First-principles data

LAK on r²SCAN geometries run on amorphous InGaO_x (In/Ga = 3/1), In atom (bonded to 6 O; 3.83 Å from the defect) at an O vacancy (charge +2; the missing O was bonded to 2 In and 1 Ga; nearest metals Ga at 2.3 Å, In at 2.5 Å, In at 2.5 Å, Ga at 2.6 Å and In at 2.9 Å) (remark: such values missed their lab check, which had only other elements; a learned potential made the glass) finished: ¹¹⁵In NQCC (C_Q) = 71 MHz
LAK on r²SCAN geometries run on amorphous InZnO_x (In/Zn = 5/1), In atom (bonded to 5 O; 2.69 Å from the defect) at interstitial H (charge -1; as a hydroxyl; nearest metals In at 2.6 Å, In at 2.6 Å, In at 2.7 Å, Zn at 2.9 Å and In at 2.9 Å) (remark: such values missed their lab check, which had only other elements; a learned potential made the glass; it may ionize in a larger cell; metals trap two of the electrons, and in HSE06 such forms are almost never as stable as charge +1; includes a lasting rearrangement of the glass) finished: ¹¹⁵In NQCC (C_Q) = 115 MHz
HSE06 on r²SCAN geometries run on amorphous indium gallium zinc oxide with an atomic ratio of In:Ga:Zn = 10:1:1, In atom (bonded to 6 O at 2.07 to 2.38 Å), defect-free, quenched sample 5 (remark: such values missed their lab check, which had only other elements; a learned potential made the glass) finished: ¹¹⁵In NQCC (C_Q) = 142 MHz
DFT-r2SCAN run on amorphous indium gallium zinc oxide with an atomic ratio of In:Ga:Zn = 4:1:1, In atom (bonded to 6 O at 2.12 to 2.34 Å), defect-free, quenched sample 6 (remark: such values missed their lab check, which had only other elements; a learned potential made the glass) finished: ¹¹⁵In NQCC (C_Q) = -191 MHz, quadrupole asymmetry parameter η = 0.25
HSE06 on r²SCAN geometries run on amorphous In-Ga oxide (In:Ga = 2:1), In atom (with a share of the trapped electrons; neighbours O at 2.12, 2.19, 2.20 and 2.27 Å; nearest metal In at 2.77 Å; 3.79 Å from the defect) at interstitial H (charge -1; as a hydroxyl; nearest metals In at 2.4 Å, In at 2.5 Å, In at 2.5 Å, In at 2.6 Å and Ga at 3.0 Å) (remark: such values missed their lab check, which had only other elements; a learned potential made the glass; metals trap two of the electrons, and in HSE06 such forms are almost never as stable as charge +1; includes a lasting rearrangement of the glass) finished: ¹¹⁵In NQCC (C_Q) = -213 MHz, quadrupole asymmetry parameter η = 0.13
DFT-r2SCAN run on amorphous In-Ga-Zn oxide (In:Ga:Zn = 3:2:1), In atom (bonded to 6 O; 3.79 Å from the defect) at interstitial H (charge +1; as a hydroxyl; nearest metals Ga at 2.5 Å, In at 2.6 Å, In at 2.7 Å, In at 2.8 Å and In at 2.8 Å) (remark: such values missed their lab check, which had only other elements; a learned potential made the glass) finished: ¹¹⁵In NQCC (C_Q) = 167 MHz, quadrupole asymmetry parameter η = 0.84
LAK on r²SCAN geometries run on amorphous In-Ga-Zn oxide (In:Ga:Zn = 2:1:1), In atom (neighbours O at 2.12, 2.18, 2.21 and 2.31 Å; H at 1.74 Å; nearest metal Ga at 3.02 Å; 1.74 Å from the defect) at an O vacancy with one H 2.1 Å away (charge -1; as H on metal; the missing O was bonded to 2 In and 1 Ga; the metals nearest to the vacant site are Ga at 1.5 Å, In at 1.7 Å, In at 2.3 Å, Ga at 3.8 Å and In at 3.9 Å) (remark: such values missed their lab check, which had only other elements; a learned potential made the glass; metals trap two of the electrons, and in HSE06 such forms are almost never as stable as charge +1) finished: ¹¹⁵In NQCC (C_Q) = -393 MHz, quadrupole asymmetry parameter η = 0.32
HSE06 on r²SCAN geometries run on amorphous In-Ga-Zn oxide (In:Ga:Zn = 2:3:1), In atom (bonded to 5 O at 2.08 to 2.20 Å), defect-free, quenched sample 4 (remark: such values missed their lab check, which had only other elements; a learned potential made the glass) finished: ¹¹⁵In NQCC (C_Q) = -198 MHz
HSE06 on r²SCAN geometries run on amorphous indium gallium zinc oxide with an atomic ratio of In:Ga:Zn = 2:1:3, In atom (bonded to 4 O; 3.90 Å from the defect) at an O vacancy (charge 0; the missing O was bonded to 3 In; nearest metals In at 1.9 Å, In at 2.0 Å, In at 2.6 Å, Ga at 2.7 Å and Ga at 3.2 Å) (remark: such values missed their lab check, which had only other elements; a learned potential made the glass) finished: ¹¹⁵In NQCC (C_Q) = -127 MHz
LAK on r²SCAN geometries run on amorphous indium gallium zinc oxide with an atomic ratio of In:Ga:Zn = 1:4:1, In atom (neighbours O at 2.09, 2.15, 2.16 and 2.25 Å; H at 1.83 Å; nearest metal Ga at 3.21 Å; 1.83 Å from the defect) at interstitial H (charge -1; as H on metal; nearest metals In at 1.8 Å, In at 3.0 Å, Ga at 3.1 Å, Ga at 3.2 Å and Ga at 3.2 Å) (remark: such values missed their lab check, which had only other elements; a learned potential made the glass; usually not the lowest form at this charge; includes a lasting rearrangement of the glass) finished: ¹¹⁵In NQCC (C_Q) = 141 MHz, quadrupole asymmetry parameter η = 0.62
DFT-r2SCAN run on amorphous In₂O₃, In atom (bonded to 5 O; to 6 O without the defect; 2.55 Å from the defect) at interstitial H (charge +1; as a hydroxyl; nearest metals In at 2.6 Å, In at 2.6 Å, In at 2.6 Å, In at 2.7 Å and In at 2.8 Å) (remark: such values missed their lab check, which had only other elements; a learned potential made the glass) finished: ¹¹⁵In NQCC (C_Q) = -236 MHz, quadrupole asymmetry parameter η = 0.83
LAK on r²SCAN geometries run on amorphous In-Zn oxide (In:Zn = 2:1), In atom (bonded to 5 O; to 6 O without the defect; 3.85 Å from the defect) at an O vacancy (charge +2; the missing O was bonded to 2 In and 1 Zn; nearest metals In at 2.4 Å, Zn at 2.6 Å, In at 2.8 Å, In at 3.0 Å and In at 3.1 Å) (remark: such values missed their lab check, which had only other elements; a learned potential made the glass) finished: ¹¹⁵In NQCC (C_Q) = -227 MHz
HSE06 on r²SCAN geometries run on amorphous InZnO_x (In/Zn = 1/1), In atom (bonded to 5 O at 2.09 to 2.35 Å), defect-free, quenched sample 6 (remark: such values missed their lab check, which had only other elements; a learned potential made the glass) finished: ¹¹⁵In NQCC (C_Q) = -137 MHz
LAK on r²SCAN geometries run on amorphous In-Ga oxide (In:Ga = 1:1), In atom (bonded to 6 O; 2.78 Å from the defect) at interstitial H (charge -1; as a hydroxyl; nearest metals In at 2.4 Å, Ga at 2.6 Å, In at 2.8 Å, Ga at 3.1 Å and Ga at 3.3 Å) (remark: such values missed their lab check, which had only other elements; a learned potential made the glass; metals trap two of the electrons, and in HSE06 such forms are almost never as stable as charge +1) finished: ¹¹⁵In NQCC (C_Q) = -216 MHz
HSE06 on r²SCAN geometries run on amorphous InGaZnO4, In atom (neighbours O at 2.12, 2.13, 2.14, 2.16, 2.19 and 2.24 Å; nearest metal Zn at 3.05 Å; 2.8 Å from the defect) at interstitial H (charge +1; as a hydroxyl; nearest metals Ga at 2.3 Å, In at 2.5 Å, Zn at 2.5 Å, In at 2.8 Å and In at 3.4 Å) (remark: such values missed their lab check, which had only other elements; a learned potential made the glass; includes a lasting rearrangement of the glass) finished: ¹¹⁵In NQCC (C_Q) = -55 MHz, quadrupole asymmetry parameter η = 0.65
LAK on r²SCAN geometries run on amorphous indium gallium zinc oxide with an atomic ratio of In:Ga:Zn = 5:1:3, In atom (bonded to 5 O; 3.62 Å from the defect) at an O vacancy holding one H (charge +1; as H on metal; the missing O was bonded to 1 In, 1 Ga and 1 Zn; nearest metals Ga at 1.7 Å, Zn at 1.8 Å, In at 2.3 Å, Zn at 3.4 Å and In at 3.5 Å) (remark: such values missed their lab check, which had only other elements; a learned potential made the glass; the sign means little, as η is near 1) finished: ¹¹⁵In NQCC (C_Q) = -322 MHz